DFT results

crystal  space group  case  functional  remark  defect formation energy [eV]
Y10Sn3As3  P-62m  neutral H interstitial, 32-atom cell, from the pure elements  DFT-r2SCAN  -  -0.7
Al<sub>4</sub>AuPdY<sub>2</sub>  Amm2  neutral Y on the Al site (5-fold site), supercell size: 32 atoms, reference: pure elements  rev-vdW-DF2  doubtful: it includes the strain energy of another functional's geometry  1.6
C14 Ir<sub>2</sub>Mg  -  neutral Ir vacancy (12-fold site), 36-atom supercell, Ir-rich conditions  r²SCAN+D3(BJ)-ATM  -  1.3
Al<sub>3</sub>GaInSb<sub>5</sub>  Imm2  neutral In on the Al site (site 3 of 3), supercell size: 50 atoms, reference: pure elements  PET-OMat-S+D3(BJ) (machine-learned potential)  -  0.1
Al<sub>4</sub>Ba<sub>7</sub>Ge<sub>9</sub>  Fmm2  neutral Ge vacancy (site 3 of 5), supercell size: 40 atoms, reference: pure elements  DFT-PBEsol  -  1.7
Ca<sub>2</sub>O<sub>7</sub>Ru<sub>2</sub>  Imma  neutral Ru vacancy (site 1 of 2), supercell size: 44 atoms, reference: pure elements  PET-OMat-S (machine-learned potential)  -  6.8
Br<sub>4</sub>I<sub>2</sub>PdRb<sub>2</sub>  I4/mmm  neutral Br vacancy, supercell size: 36 atoms, reference: pure elements  DFT-HSE06  doubtful: it includes the strain energy of another functional's geometry  1.4
AlGaLaY  F-43m  neutral La on the Y site, supercell size: 32 atoms, reference: pure elements  PET-OMat-S (machine-learned potential)  -  0.2
PbBi2S4  R-3m  neutral Bi interstitial, 28-atom cell, from the pure elements  optB86b-vdW  doubtful: it includes the strain energy of another functional's geometry  2.3
HfPdNiAl  P63mc  neutral Ni vacancy, 32-atom cell, from the pure elements  r²SCAN+rVV10  -  2.2
K<sub>3</sub>Mo<sub>2</sub>NaO<sub>8</sub>  P-3m1  neutral F interstitial, supercell size: 42 atoms, reference: pure elements  DFT-HSE06  -  -0.7
Ba2TaAs3  Cmcm  neutral Cu interstitial, 24-atom cell, from the pure elements  PET-OMat-S (machine-learned potential)  -  1.2
AlAs<sub>2</sub>Ga<sub>5</sub>N<sub>4</sub>  Cm  neutral As vacancy (next to 2 Al and 2 Ga), supercell size: 36 atoms, reference: pure elements  DFT-HSE06  doubtful: it includes the strain energy of another functional's geometry  0.7
AgCo<sub>2</sub>Sc<sub>5</sub>  Fmmm  neutral Sc on the Co site, supercell size: 32 atoms, reference: pure elements  SevenNet-0 (machine-learned potential)  -  1.9
ordered In<sub>0.4</sub>Ga<sub>0.6</sub>P  C2  neutral P vacancy (site 2 of 3), supercell size: 30 atoms, reference: pure elements  DFT-r2SCAN  -  3.5
Mg2CdHg4Te7  R3m  neutral Te vacancy (site 3 of 7), 42-atom cell, from the pure elements  DFT-r2SCAN  -  1.3